transition-state theory on rev-vdW-DF2//r2SCAN+rVV10 predicts that the reaction [C7H5O]* + HfCl4 → Cl* + [C7H5O]HfCl3* at a full inhibitor layer of benzaldehyde (bound by benzaldehyde → C7H5O* + ½ H2; 2.5 per nm²) on bare Ru(0001) (1.57 nm² cell, gas at 10 Pa) (remark: not checked against measurements; an unconfirmed saddle; with estimated vibrations) has an Arrhenius activation energy at 250 °C, relative to the adsorbed state of 1.14 eV, a log10 of the rate constant from the adsorbed state in s⁻¹ at 250 °C of 2.2, a log10 kr (reverse reaction, kr in s⁻¹) at 250 °C of 2.1 and a log₁₀ of the forward reaction rate per surface site (s⁻¹) at 250 °C, back reaction ignored of -2.0.
transition-state theory on ωB97M-V//r2SCAN+rVV10 predicts that the reaction O-H* + MoOCl4 → O-MoOCl3* + HCl on a-SiO2 with an OH site density of 4.1 sites/nm² (1.45 nm² cell, gas at 10 Pa) (remark: r2SCAN+rVV10 missed its lab check on sticking probabilities; one patch of a glass that a learned potential made; the slab has a lower form) has an Arrhenius activation energy at 250 °C, relative to the adsorbed state of 0.53 eV, a log10 of the rate constant from the adsorbed state in s⁻¹ at 250 °C of 7.2, a log10 kr (reverse reaction, kr in s⁻¹) at 250 °C of 11.2 and a lg of the reactive collision probability at the surface at 250 °C of -1.7.
transition-state theory on rev-vdW-DF2//r2SCAN+rVV10 gives the reaction O-H* + Hf(NMe2)4 → O-Hf(NMe2)3* + HNMe2 (Hf(NMe2)4 = tetrakis(dimethylamido)hafnium) at a full inhibitor layer of (dimethylamino)trimethylsilane (bound by SiMe3(NMe2) + H* → SiC3H9* + C2H7N; 2.7 per nm²) on a-Al2O3 with an OH site density of 7.2 sites/nm² (1.11 nm² cell, gas at 10 Pa) (remark: not checked against measurements; one patch of a glass that a learned potential made; the slab has a lower form; with estimated vibrations) an Arrhenius activation energy at 250 °C, relative to the adsorbed state of 2.03 eV, a log10 of the rate constant from the adsorbed state in s⁻¹ at 250 °C of -9.7, a log10 kr (reverse reaction, kr in s⁻¹) at 250 °C of 9.0 and a lg of the reactive collision probability at the surface at 250 °C of -23.3.
transition-state theory on r2SCAN+rVV10 gives the reaction [C6H12S]H* + RuO4 → [C6H12S]ORuO2(OH)* at a full inhibitor layer of hexanethiol (bound by HexSH → C6H13S* + ½ H2; 6.1 per nm²) on bare Cu(111) (1.48 nm² cell, gas at 10 Pa) (remark: not checked against measurements; from a constrained structure, not a true saddle; the top may be a constrained point on the way into the layer; with estimated vibrations) an Arrhenius activation energy at 250 °C, relative to the adsorbed state of 1.53 eV, a log10 of the first-order pre-exponential factor for reaction of the adsorbed species in s⁻¹ at 250 °C of 12.1, a log10 of the rate constant from the adsorbed state in s⁻¹ at 250 °C of -2.7 and a lg of the reactive collision probability at the surface at 250 °C of -11.5.
transition-state theory on r2SCAN+rVV10 gives the reaction [C6H6N]* + HfI4 → I* + [C6H6N]HfI3 at a full inhibitor layer of aniline (bound by aniline + OH* → C6H6N* + H2O; 4.2 per nm²) on a-HfO2 with an OH site density of 6.7 sites/nm² (1.19 nm² cell, gas at 10 Pa) (remark: not checked against measurements; from a constrained structure, not a true saddle; one patch of a glass that a learned potential made; with estimated vibrations) an Arrhenius activation energy at 250 °C, relative to the adsorbed state of 1.31 eV, a log10 of the first-order pre-exponential factor for reaction of the adsorbed species in s⁻¹ at 250 °C of 12.0, a log10 of the rate constant from the adsorbed state in s⁻¹ at 250 °C of -0.6, a log10 kr (reverse reaction, kr in s⁻¹) at 250 °C of 0.5 and a lg of the reactive collision probability at the surface at 250 °C of -13.8.
transition-state theory on optB88-vdW//r2SCAN+rVV10 gives the reaction N-H* + Ru(tmm)(CO)3 → N-Ru(CO)3(tmm·H)* (Ru(tmm)(CO)3 = tricarbonyl(trimethylenemethane)ruthenium) at a full inhibitor layer of CF3COOH (bound by CF3COOH + NH2* → C2O2F3* + NH3; 3.4 per nm²), less one molecule per cell, on amorphous Si3N4 with surface densities of 4.3 NH2 and 4.3 NH per nm² (1.16 nm² cell, gas at 10 Pa) (remark: not checked against measurements; from a constrained structure, not a true saddle; its edge-sharing tetrahedra may be unusually reactive; one patch of a glass that a learned potential made; the slab has a lower form; the true top may be higher; with estimated vibrations) an Arrhenius activation energy at 250 °C, relative to the adsorbed state of 1.13 eV, a log10 of the rate constant from the adsorbed state in s⁻¹ at 250 °C of 2.2, a log10 kr (reverse reaction, kr in s⁻¹) at 250 °C of 8.3 and a log₁₀ of the forward reaction rate per surface site (s⁻¹) at 250 °C, back reaction ignored of -3.4.
transition-state theory on r2SCAN+rVV10 gives the reaction C5H7O2* + H2O → Hacac + OH* at a full inhibitor layer of acetylacetone (enol) (bound by Hacac → C5H7O2* + ½ H2; 2.7 per nm²) on bare W(110) (1.48 nm² cell, gas at 10 Pa) (remark: this method missed its lab check on layers' densities and losses) an Arrhenius activation energy at 250 °C, relative to the adsorbed state of 0.48 eV, a log10 of the first-order pre-exponential factor for reaction of the adsorbed species in s⁻¹ at 250 °C of 12.9, a log10 of the rate constant from the adsorbed state in s⁻¹ at 250 °C of 8.3, a log10 kr (reverse reaction, kr in s⁻¹) at 250 °C of 12.5, an Ea,des of the gaseous product at 250 °C (Arrhenius) of 2.34 eV and a log10 of the frequency factor for desorption of the gaseous product in s⁻¹ at 250 °C of 20.7.
transition-state theory on optB88-vdW//r2SCAN+rVV10 gives the reaction benzotriazole → C6H5N3* (with its ring open) on pristine TiN(100) (1.16 nm² cell, gas at 10 Pa) (remark: r2SCAN+rVV10 missed its lab check on sticking probabilities) an Arrhenius activation energy at 250 °C, relative to the adsorbed state of 0.18 eV, a log10 of the rate constant from the adsorbed state in s⁻¹ at 250 °C of 11.4, a log10 kr (reverse reaction, kr in s⁻¹) at 250 °C of 6.4 and a log₁₀ of the forward reaction rate per surface site (s⁻¹) at 250 °C, back reaction ignored of 4.3.